Simulation summary

Calculations on the reaction WCl5 → WCl4* + Cl* on a-Al<sub>2</sub>O<sub>3</sub> slab with 7.2 surface OH per nm² (1.11 nm² cell) with r²SCAN+rVV10 (remark: this method missed its lab check on barriers; a higher saddle may lie on the way; an unconfirmed saddle; includes a surface proton's move; one patch of a glass that a learned potential made; other bonds change too; the adsorbed molecule has a nearly broken bond; the slab has a lower form) yield an activation barrier relative to the adsorbed state of 0.45 eV. With ωB97M-V with measured sublimation enthalpies, we obtain for the reaction 1/2 [RhCl(CO)2]2(g) → Rh(s) + 2 CO(g) + Cl(g) (remark: this method missed its lab check) a reaction enthalpy at 298 K of 2.80 eV. Calculations on a Zn atom (bonded to 4 O; 3.34 Å from the defect) at an O vacancy (charge 0; the missing O was bonded to 3 In and 1 Zn; nearest metals In at 1.5 Å, In at 2.0 Å, Zn at 2.8 Å, In at 2.8 Å and In at 3.3 Å) in amorphous InGaZnO4 of low density (5.24 g/cm³) with r2SCAN meta-GGA (remark: not checked against measurements; a learned potential made the glass; with the core hole its sign may differ) yield an initial-state contribution to the Zn 1s binding energy shift from the average over Zn atoms in the defect-free film of -0.32 eV and a Zn 1s binding energy shift in the initial-state approximation, relative to the same atom without the defect of -0.26 eV. Calculations on an O vacancy with added 2 H near the interface of nitrided SiO2 on the polar faces of 4H-SiC (0.9 Å into the amorphous SiO2 from interface 1, the Si face, (0001), of 4H-SiC against nitrided SiO2) with r2SCAN meta-GGA (remark: one site in one model; not checked against measurements) yield a −ΔE for the capture of 2 free H atoms, with q = +2 before and after capture of 6.64 eV, a −ΔE for the capture of 2 free H atoms, with q = +1 before and after capture of 5.55 eV, a −ΔE for the capture of 2 free H atoms, with q = 0 before and after capture of 5.93 eV, a binding energy (positive if bound) relative to 2 free H atoms (Fermi level at the VBM of 4H-SiC) of 6.39 eV, a binding energy (positive if bound) relative to 2 free H atoms (Fermi level at mid-gap of 4H-SiC) of 5.93 eV and a binding energy (positive if bound) relative to 2 free H atoms (Fermi level at the CBM of 4H-SiC) of 5.93 eV. With LC-ωPBE-D3(BJ)/SMD//B3LYP-D4, we obtain for Sn-O bond breaking by OH⁻(aq) in SnO<sub>2</sub> modeled as a Sn(OH)<sub>3</sub>-OSn(OH)<sub>3</sub> cluster (4 further explicit waters, etchant at 1 mol/L, hydrolysis) (remark: this method missed its lab check; the metal has fewer neighbors than in many solids, so may react far more easily than its film; the metal may hold too few waters; ωB97M-V's barriers on metals are below measured ones; forms with a further bridge, which can be much lower, were left out) a ΔG‡ at 25 °C (maximum rise in G from the reactants or any prior minimum) of 43.8 kJ mol⁻¹ and a log10 of the pseudo-first-order Eyring rate constant per bond in s⁻¹ at 25 °C and 1 mol/L etchant of 5.1. Calculations on a phosphorus dopant on a carbon site complexed with a carbon monovacancy (P<sub>C</sub>–V<sub>C</sub>) in 4H-carborundum [P6<sub>3</sub>mc] (4H polytype, charge +2, spin 1/2, on the quasi-cubic site of C and the quasi-cubic site of C, about C1 symmetry, nucleus: Si with 3 C at 1.84 to 1.88 Å, 3.23 Å from the atom with the most spin) with HSE06 hybrid DFT (remark: the isotropic part lacks core polarization) yield an isotropic hyperfine interaction with the ²⁹Si nucleus of -92.0 MHz and an anisotropic part b of the silicon-29 hyperfine interaction (where A∥ = a + 2b) of -20.4 MHz. With r²SCAN + Landauer transport, we obtain for the asymmetric Σ27 35.4° (1 -4 1)/(-11 -4 5) GB in CsCl-type RuAl with Ru on Al sites (lowest arrangement found, 3.53 antisite atoms per nm²) (remark: this method missed its lab check on pure metals' clean boundaries; without spin, though a magnetic state lies lower) a RA product of 1.77 fΩ m², a ⟨R⟩ for electrons impinging from the (1 -4 1) grain of 69.7 %, a ⟨R⟩ for electrons impinging from the (-11 -4 5) grain of 70.8 % and a Landauer G/A of 0.3966 ×10¹⁵ S/m². Calculations on Mg-substituted Pbca HfO<sub>2</sub> (antipolar orthorhombic), Mg/(all cations) = 3.12%, compensating O vacancy site fraction = 1.56% (clamped to the polar phase's (001) plane at 0% biaxial strain, in its own lowest orientation, one quasi-random Hf31MgO63 cell) with r²SCAN+rVV10 yield a mean q<sub>B</sub>(Mg) of 1.77 e, a mean q<sub>B</sub>(Hf) of 2.73 e and a mean q<sub>B</sub>(O) of -1.37 e. Calculations on substitutional Mo on the Al sublattice at an anti-phase boundary on (110) in rhodium aluminide (RhAl) [Pm-3m] (with a shift of 1/2[1-11], after sliding sideways from the ideal structure) with PBEsol on r²SCAN geometries (remark: not checked against measurements; the guest's magnetic state differs between sites) yield a segregation energy at the site closest to the fault plane (negative = bound) of -1.184 eV. Calculations on Bi<sub>2</sub>Ni [C2/m] (r2SCAN structure, axes b < c < a) with PBEsol + Boltzmann transport with a constant mean free path (remark: not checked against measurements) yield a three-axis average of the transverse orbital MR at a field-mean free path product of 100 T nm of 2.2 %, a three-axis average of the transverse orbital MR at a field-mean free path product of 1000 T nm of 60 %, a longitudinal Lorentz-force magnetoresistance Δρ/ρ<sub>0</sub> (three-axis mean, B × mean free path = 100 T nm) of 1.1 % and a longitudinal Lorentz-force magnetoresistance Δρ/ρ<sub>0</sub> (three-axis mean, B × mean free path = 1000 T nm) of 27 %. Calculations on gaseous InMe3(OMe2)⁺ (doublet, cation of: (dimethyl ether)trimethylindium) with ωB97X-D3(BJ) yield a zero-point energy E<sub>ZP</sub> of 5.104 eV. Calculations on TaB [Cmcm] (r2SCAN structure, axes c < a < b) with r²SCAN with spin–orbit coupling + Boltzmann transport with a constant mean free path (remark: the same calculation in r2SCAN missed its lab check) yield an ordinary Hall effect (OHE) coefficient in a weak a-axis magnetic field at 295 K (negative for electrons) of -6.78 ×10⁻¹⁰ m³/C, an ordinary R<sub>H</sub> (B ∥ b, B → 0, 295 K) of -4.53 ×10⁻¹⁰ m³/C, an ordinary weak-field Hall coefficient at 295 K with the field along the c axis (negative for electron-like carriers) of -10.7 ×10⁻¹⁰ m³/C and an ordinary R<sub>H</sub> at 295 K (low-field limit, directional average, negative if electron-like) of -7.33 ×10⁻¹⁰ m³/C. Calculations on the nickel interstitial (Ni<sub>i</sub>) in rocksalt magnesia with DD-RSH-CAM (remark: a lower state may be missing; less sure for a partly filled d or f shell; the carriers may be the host's own; a charge may not be stable; the host's gap may be too wide; this method missed its lab check) yield a (4+/3+) charge transition level above the VBM of 0.76 eV, a (4+/3+) charge transition level below the CBM of 7.76 eV, a (3+/2+) charge transition level above the VBM of 1.06 eV and a (3+/2+) charge transition level below the CBM of 7.47 eV. With RPBE, we obtain for Cl substituting for Al at the Σ3 (111)[1-10] symmetric tilt grain boundary in CsCl-type NiAl (1.76 solute atoms per nm²) (remark: not checked against measurements) a minimum E<sub>seg</sub> with respect to an equivalent bulk NiAl site (negative if bound) of -0.87 eV. With BEEF-vdW on rescaled rev-vdW-DF2 geometries, we obtain for N diffusion from a deeper to a shallower site at Ni/Si-terminated NiSi(111) (axes b < a < c, the most weakly bound atom of an adsorbed layer of 5.2 N atoms/nm² (4 per cell), with the others left on the surface, from its most stable site up to 2.15 Å deep to that on the surface) (remark: not checked against measurements; the layer reconstructs the surface, and other reconstructions may be lower) an E<sub>a</sub> (overall, without ZPE) of 0.34 eV. With r²SCAN+rVV10, we obtain for a supported Ag_3 cluster on 1L HfS<sub>2</sub> (1T polytype) (lowest form found, unreacted with the surface) (remark: this method missed its lab check) an energy released per atom when isolated adatoms aggregate into the cluster (positive if exothermic) of 0.40 eV, a binding energy of one atom to the rest of the adsorbed cluster, relative to an isolated adatom (positive if bound) of 1.23 eV, an energy per atom relative to the bulk metal of 1.29 eV and an average binding energy per atom of the supported cluster, free-atom reference (positive = bound) of 1.88 eV. Calculations on NH3 adsorbed on α-quartz SiO2(10-10) with 7.6 vicinal silanols per nm² (coverage 0.76 per nm², intact) with r²SCAN+rVV10 yield a distortion energy of the surface on adsorption of 0.34 eV, an E(adsorbate in adsorbed geometry) − E(relaxed free adsorbate) of 0.00 eV, an interaction energy between the deformed adsorbate and the deformed surface of -1.09 eV, an E<sub>c</sub>^nl contribution to E<sub>ads</sub> of -0.10 eV, an adsorption-induced change in zero-point energy of 0.11 eV and a harmonic wavenumber of the highest-frequency adsorbate mode of 3594 cm^-1. Calculations on Si on Zr's site in ZrO2 [Pca21] with r²SCAN with HSE06 band edges (remark: a charge may not be stable; the host's gap may be too narrow) yield a (1-/2-) charge transition level above the VBM of 4.93 eV and a (1-/2-) charge transition level below the CBM of 0.57 eV. Calculations on CH3O adsorbed on Mo(110) precovered with 2.7 CH2CHCH2 per nm² (1.12 nm² cell) with rev-vdW-DF2 yield a shortest O-Mo distance (adsorbate O, surface Mo) of 2.13 angstrom, an intra-adsorbate C–H bond length of 1.10 angstrom and an intra-adsorbate C–O bond length of 1.43 angstrom. Calculations on Pd on Ta's site in amorphous TaN (mean over sites) with PBEsol on r²SCAN geometries (remark: not checked against measurements; a learned potential made the glass) yield a substitutional formation energy referenced to bulk Pd and bulk Ta of 2.40 eV. With HSE06 (partly with r²SCAN force constants) + T-matrix and Boltzmann transport, we obtain for an indium dopant on a gallium site (In<sub>Ga</sub>) in wurtzite gallium(III) nitride (neutral, 1e20 defects/cm³) (remark: the same calculation in r2SCAN missed its lab check) a mean phonon-defect scattering rate at 1 THz (force-constant perturbation only) of 0.012 ns⁻¹, a mean phonon-defect scattering rate at 1.5 THz (force-constant perturbation only) of 0.064 ns⁻¹, a mean phonon-defect scattering rate at 2 THz (force-constant perturbation only) of 0.23 ns⁻¹, a mean phonon-defect scattering rate at 3 THz (force-constant perturbation only) of 1.8 ns⁻¹, a mean phonon-defect scattering rate at 4 THz (force-constant perturbation only) of 18 ns⁻¹ and a mean phonon-defect scattering rate at 6 THz (force-constant perturbation only) of 12 ns⁻¹. With r²SCAN+rVV10, we obtain for a ferroelectric o-phase (Pca21) Hf<sub>0.5</sub>Zr<sub>0.5</sub>O<sub>2</sub> (001) layer between two grounded W (110) contacts (8 cation planes thick, ordered alloy, bcc W strained to fit the film, abrupt single-domain model, polarization counted from cubic fluorite, polarized from bottom to top, with one O moved from the film's outermost layer into the electrode at the top interface, one per 79 Å², neutral cell, planes counted from the interface that the polarization points away from) (remark: not checked against measurements) a defect-induced band shift in cation layer 1 with respect to the Fermi level of -0.02 eV, a defect-induced band shift in cation layer 2 with respect to the Fermi level of -0.04 eV, a defect-induced band shift in cation layer 3 with respect to the Fermi level of -0.05 eV, a defect-induced band shift in cation layer 4 with respect to the Fermi level of -0.07 eV, a defect-induced band shift in cation layer 5 with respect to the Fermi level of -0.09 eV and a defect-induced band shift in cation layer 6 with respect to the Fermi level of -0.11 eV. Calculations on the gas-phase dissociative electron attachment e⁻ + PH(NMe2) → PH + NMe2⁻ with PBE0-D3(BJ)//ωB97X-D3(BJ) (remark: not checked against measurements) yield a thermochemical threshold E<sub>th</sub>(0 K) of 2.48 eV. Calculations on Y on Hf's site near the interface of monoclinic HfO2(001) on amorphous SiO2 (0.9 Å into the monoclinic HfO2 from interface 2, at a site bonded to 7 O) with HSE06 hybrid DFT (remark: one site in one model) yield a M<sub>tot</sub> (spin) for charge state 0 of 1 Bohr magnetons, a nearest-neighbor distance of the Y atom, to O, charge state 0 of 2.049 angstrom, a net atomic charge on the Y atom from IAO population analysis, charge state 0 of 1.33 e and a largest Hirshfeld atomic magnetic moment, on O, in charge state 0 of 0.74 Bohr magnetons. With r²SCAN+rVV10, we obtain for monoclinic (P21/c) HfO2 with N on 1.56% of the anion sites and F on 1.56% of the anion sites (stress-free, Hf32O62NF cell) a monoclinic angle β of 99.4 ° and an average volume per cation of 34.35 Å3. With r2SCAN meta-GGA, we obtain for layered hexagonal (held flat) ZnO with uncompensated vacancies on 6.25% of the O sites (stress-free, Zn48O45 cell) (remark: not checked against measurements) an E − E<sub>wz</sub> of 130.9 meV per formula unit. Calculations on silicon hopping between interstitial positions in zincblende gallium(III) phosphide (path: the lowest for long-range travel, charge 0) with GGA-PBEsol (remark: a rival form or path lies close; not checked against measurements) yield a migration volume (positive if pressure raises the barrier) of -4.6 Å3, a dE_m/dε for in-plane biaxial strain, (001) plane (ε > 0 in tension, min. over orientations) of 6 meV/%, a strain derivative of the migration barrier for biaxial strain in the (001) plane (tensile positive), maximum over orientations of 70 meV/%, a lowest (signed) strain coefficient of the migration energy among orientations, under uniaxial tension along [110] of -7 meV/% and a maximum strain derivative of the migration barrier over orientations, uniaxial stress along [110] (tensile strain positive) of 49 meV/%. With harmonic transition-state theory on RPBE//rev-vdW-DF2, we obtain for the reaction Ru(C6H6)(chd)* → Ru(cyclo[CH2CHCHCHCHCH])(C6H6)* + H* on Ru(0001) precovered with 3.8 NH per nm² (1.59 nm² cell, chd: 1,3-cyclohexadiene) (remark: any barrier to entering the layer is left out; may be too fast, as any rise to the separated fragments isn't counted) a log10 of the reactive sticking probability at 300 °C, assuming no blocking by the layer of -18.3. Calculations on BCl3 adsorbed on fluorinated monoclinic HfO2(001), with 7.6 bridging F per nm² (coverage 0.95 per nm², intact) with r²SCAN+rVV10 (remark: not checked against measurements; partly dissociated, with a bond stretched by over 18%; one of several forms of this termination; the surface is metastable, as it has a lower form) yield an energy of adsorption, negative when adsorption is favorable of -1.46 eV. Calculations on the (-312) twin boundary in β-Ga2O3 with GGA-PBEsol (remark: not checked against measurements; a lower structure may exist) yield a work of separation (W<sub>sep</sub>) of 1.54 J/m^2. With optB88-vdW//rev-vdW-DF2, we obtain for the reaction SiH3OCH3* → SiH2OCH3* + H* on Si-terminated TaSi2(10-12) (remark: not checked against measurements; the surface itself rearranges) a Δ<sub>r</sub>E for separately adsorbed species of -0.50 eV. Calculations on a two-atom system of uncharged As and Y in free space (lowest electronic state found, relative to the separate atoms) with scalar-relativistic ωB97M-V (remark: not checked against measurements) yield an interaction potential at an internuclear distance of 2.2 Å of -1.883 eV.